## InGa2As3 (I-4m2)
DFT-PBEsol results
formation energy per atom: -0.25 eV/atom